clean RuAl(110) surface with an adsorbed Re_4 cluster, lowest-energy geometry found, no chemical reaction with the support by PBEsol (remark: the same calculation in r2SCAN+rVV10 missed its lab check) -> Eb = [n E_adatom/slab − E_cluster/slab − (n − 1) E_slab]/n 0.72 eV, binding energy of one atom to the rest of the adsorbed cluster, relative to an isolated adatom (positive if bound) 1.72 eV, energy per atom above the bulk-metal reference 1.55 eV, average binding energy per atom of the supported cluster, free-atom reference (positive = bound) 7.24 eV, dissociation energy into adsorbed 2-atom and 2-atom clusters 1.48 eV
3-atom W cluster on H-covered Si(100)-(2×1), each dimer atom bearing one H, putative ground state, reactive adsorption included by rev-vdW-DF2 (remark: the same calculation in r2SCAN+rVV10 missed its lab check; an atom lies within the surface; includes the cost of raising sunken adatoms to the surface; it reacts with the surface, and a lower structure may well be missing) -> Eb = [n E_adatom/slab − E_cluster/slab − (n − 1) E_slab]/n 0.99 eV
Ag_n (n = 6) on O-precovered W(110) (½ ML O in threefold hollows, 2×1 periodicity), lowest-energy geometry found, no chemical reaction with the support by PBEsol (remark: the same calculation in r2SCAN+rVV10 missed its lab check; a larger cell may hold a lower, longer shape) -> Eb = [n E_adatom/slab − E_cluster/slab − (n − 1) E_slab]/n 0.02 eV, binding energy of one atom to the rest of the adsorbed cluster, relative to an isolated adatom (positive if bound) 0.05 eV, energy per atom above the bulk-metal reference 0.61 eV, average binding energy per atom of the supported cluster, free-atom reference (positive = bound) 2.48 eV, dissociation energy into adsorbed 4-atom and 2-atom clusters -0.24 eV, dissociation energy into adsorbed 3-atom and 3-atom clusters -0.89 eV
a 6-atom Sb cluster on hydroxylated monoclinic HfO2(-111), with 2.3 terminal OH and 2.3 bridging OH per nm², lowest form found, unreacted with the surface by PBEsol (remark: the same calculation in r2SCAN+rVV10 missed its lab check; a cluster reacted with the surface in this method) -> Eb = [n E_adatom/slab − E_cluster/slab − (n − 1) E_slab]/n 1.80 eV, binding energy of one atom to the rest of the adsorbed cluster, relative to an isolated adatom (positive if bound) 2.43 eV, average binding energy per atom of the supported cluster, free-atom reference (positive = bound) 2.70 eV, dissociation energy into adsorbed 4-atom and 2-atom clusters 1.04 eV, dissociation energy into adsorbed 3-atom and 3-atom clusters 1.92 eV
6-atom Rh cluster on β-Si3N4(10-10) with 4.5 NH2 and 4.5 NH per nm², lowest-energy geometry found, no chemical reaction with the support by HSE06+D3(BJ)//r2SCAN+rVV10 (remark: the same calculation in r2SCAN+rVV10 missed its lab check; an atom lies within the surface; may include a change of the surface itself) -> Eb = [n E_adatom/slab − E_cluster/slab − (n − 1) E_slab]/n 1.13 eV
adsorbed Re cluster of size n = 3 on Co(0001), lowest-energy geometry found, no chemical reaction with the support by RPBE (remark: the same calculation in r2SCAN+rVV10 missed its lab check) -> Eb = [n E_adatom/slab − E_cluster/slab − (n − 1) E_slab]/n 1.21 eV, binding energy of one atom to the rest of the adsorbed cluster, relative to an isolated adatom (positive if bound) 2.11 eV, energy per atom above the bulk-metal reference 2.00 eV, average binding energy per atom of the supported cluster, free-atom reference (positive = bound) 5.04 eV